Calculated properties

Within DFT (r2SCAN), the (2 1 0) surface of cubic MgO in Fm-3m (15.9 Å slab, with a stepped cut in a cell of 4.20 × 9.38 Å, for the Mg atom 0.10 Å below the outermost atom) is found to have a Bader charge of 1.67 e and a shortest Mg-O distance of 1.987 Å.

Within DFT (r2SCAN), the (10-11) surface of LiNbO3 in R3c (LiNbO3-type structure, 16.9 Å slab, with a stepped cut in a cell of 5.50 × 9.11 Å at 94°, on one of the slab's two faces, for the Nb atom 1.35 Å below the outermost atom) (remark: may depend on the slab's thickness; the slab may have begun to change phase, so it may depend on the thickness) is found to have a Bader charge of 2.73 e and a shortest Nb-O distance of 1.703 Å.